* MgZn5STe5 (P3m1), on the lattice of CdZn5STe5: DFT (r2SCAN) K0 48 GPa
* In8Se5S3 (P3m1): MACE-MPA-0+D3(BJ) (machine-learned potential) K0 28 GPa
* Zn3Mn (Pm-3m), on the lattice of Ni3Mn: DFT (PBEsol) K0 280 GPa
* Hg2SSe (P3m1): DFT (PBE) K0 45 GPa